Computed values

r2SCAN molecular dynamics predicts that one impact of a neutral 42 eV Ar atom on graphite(0001) surface (incident along the normal, aimed at a point 0.1 Å from the highest C atom, on a line that passes 0.10 Å from C at the top and 1.36 Å from C at the top, slab at 0 K) (remark: one trajectory, not a mean) has a greatest depth of the Ar (below the host's highest atom, negative above it) of -0.26 Å, a closest approach of the projectile to any C atom of 1.31 Å and a greatest recoil energy of any of the slab's C atoms of 11.26 eV.
r2SCAN molecular dynamics predicts that one impact of a neutral 50 eV Ar atom on Si(100)-(2×1) with F-saturated dimers (1 F on each dimer Si) (incident along the normal, on a line that passes 1.31 Å from Si 2.5 Å below the top and 0.63 Å from Si 3.9 Å below the top, slab at 0 K) (remark: one trajectory, not a mean) has a greatest depth of the Ar (below the host's highest atom, negative above it) of 4.61 Å, a closest approach of the projectile to any F atom of 2.14 Å, a closest approach of the projectile to any Si atom of 1.44 Å, a greatest recoil energy of any of the slab's Si atoms of 26.30 eV and a greatest recoil energy of any of the slab's F atoms of 0.48 eV.
r2SCAN molecular dynamics predicts that one impact of a neutral 25 eV Ar atom on adsorbate-free W(110) (incident along the normal, on a line that passes 1.57 Å from W at the top and 1.69 Å from W at the top, slab at 0 K) (remark: one trajectory, not a mean) has a greatest depth of the Ar (below the host's highest atom, negative above it) of -0.36 Å, a closest approach of the projectile to any W atom of 1.79 Å and a greatest recoil energy of any of the slab's W atoms of 5.20 eV.
r2SCAN molecular dynamics gives one impact of a neutral 15 eV Ar atom on amorphous SiO₂ (1.4 free OH nm⁻²) (incident along the normal, aimed at a point 0.1 Å from the highest Si atom, on a line that passes 1.28 Å from O at the top and 1.96 Å from H 0.1 Å above the top, slab at 0 K) (remark: one trajectory, not a mean; a learned potential made the glass) a greatest depth of the Ar (below the host's highest atom, negative above it) of -0.55 Å, a closest approach of the projectile to any H atom of 2.36 Å, a closest approach of the projectile to any O atom of 1.98 Å, a closest approach of the projectile to any Si atom of 1.76 Å, a greatest recoil energy of any of the slab's O atoms of 3.73 eV and a greatest recoil energy of any of the slab's Si atoms of 1.63 eV.
r2SCAN molecular dynamics predicts that one impact of a neutral 25 eV Ar atom on chlorinated monoclinic HfO2(-111), with 2.3 terminal Cl and 6.9 bridging Cl per nm² (incident along the normal, aimed at a point 0.1 Å from the highest atom, which is Cl, on a line that passes 0.07 Å from Cl 2.1 Å above the top and 0.70 Å from Hf 0.2 Å below the top, slab at 0 K) (remark: one trajectory, not a mean) has a greatest depth of the Ar (below the host's highest atom, negative above it) of -3.26 Å, a closest approach of the projectile to any Cl atom of 1.63 Å, a greatest recoil energy of any of the slab's O atoms of 0.93 eV, a greatest recoil energy of any of the slab's Hf atoms of 5.96 eV and a greatest recoil energy of any of the slab's Cl atoms of 13.34 eV.